monoclinic GeSiO4 in P21/c, (0 0 1) surface, thickness t = 4.7 Å by HSE06@PBE => ionization potential 9.4 eV
monoclinic calcium metatantalate in C2/m, (0 1 0) surface, thickness t = 5.7 Å by hybrid DFT (HSE06) => ionization potential 7.4 eV
orthorhombic BaO3 in Aea2, (0 1 0) surface, thickness t = 14.3 Å by TASK => ionization potential 4.1 eV
Al2NP in R3m, (11-20) surface, 6.9 Å film by LAK => ionization potential 5.5 eV
Pb5S2Se3 in Immm, (010) surface, 12.1 Å film by DFT (PBEsol) => ionization potential 4.4 eV
monoclinic Ta2Se3 in P21/m, (1 1 0) surface, thickness t = 11.9 Å by r2SCAN+SOC => ionization potential 3.5 eV
orthorhombic In4HgSe3 in Pmn21, (1 1 0) surface, thickness t = 12.0 Å by hybrid DFT (HSE06) => ionization potential 4.4 eV
monoclinic BeHg4Te5 in Cm, (0 1 0) surface, thickness t = 6.7 Å by hybrid DFT (HSE06) => ionization potential 5.4 eV
rhombohedral LuCuO2 in R-3m, (11-20) surface, thickness t = 5.1 Å by AM05 => ionization potential 3.5 eV
monoclinic CaGaI3 in C2/m, (1 1 0) surface, thickness t = 19.4 Å by LAK => ionization potential 6.0 eV
LiCNS in Pnma, (010) surface, 3.6 Å film by PBEsol+D3(BJ) => ionization potential 6.3 eV
orthorhombic GaAl4P4As in Imm2, (1 0 0) surface, thickness t = 5.8 Å by N12-SX => ionization potential 5.8 eV
monoclinic Cs2SiH2F4 in C2/m, (0 1 0) surface, thickness t = 8.8 Å by optB88-vdW => ionization potential 6.0 eV
Mg2HgSe3 in Cc, (010) surface, 6.4 Å film by DFT (r2SCAN) => ionization potential 6.2 eV
trigonal Mg2SeTe in P3m1, (11-20) surface, thickness t = 13.2 Å by DFT (PBEsol) => ionization potential 5.9 eV
hexagonal La2LuScO6 in P-6m2, (11-20) surface, thickness t = 7.5 Å by DFT (r2SCAN) => ionization potential 4.7 eV
WSSe in Pnma, sheet, 3 layers by rMS-RPBEl => ionization potential 4.9 eV
orthorhombic CaTiN2 in Pmmn, (1 0 0) surface, thickness t = 7.2 Å by DFT (PBEsol) => ionization potential 3.6 eV
hexagonal YAlCO in P63mc, (11-20) surface, thickness t = 3.4 Å by DFT (PBEsol) => ionization potential 3.7 eV
Ag2AlF5, thin film exposing the (010) face, ≈14-Å-thick layer, indices in the ordered crystal's lattice basis by PBEsol+D3 => ionization potential 6.8 eV
monoclinic ScBi2AlO6 in P21/c, (0 1 0) surface, thickness t = 11.2 Å by DFT (r2SCAN) => ionization potential 5.6 eV
triclinic LiCN4H2O in P-1, two-dimensional crystal, 1-layer by r2SCAN+D4 => ionization potential 5.9 eV
hexagonal SrCuBi in P63/mmc, (11-20) surface, thickness t = 9.2 Å by GAM => ionization potential 3.5 eV
monoclinic KAlTi2O6 in C2/c, (1 1 0) surface, thickness t = 13.5 Å by DFT (r2SCAN) => ionization potential 6.3 eV